Simulation summary

* Ag2S (Cmcm), (010) surface, ending in S over Ag, from the bulk band edges: DFT (r2SCAN) EA 4.62 eV [experiment: Ag2S (P21/c): electron affinity 3.66 eV]